We ran SCAN0 on Cu4Si2Se5S in Cm, no. 8 (remark: doubtful: it includes the strain energy of another functional's geometry) and found that its energy of mixing from Cu2SiS3 and Cu2SiSe3 in the Cmc21 structure is 9.764 meV/atom.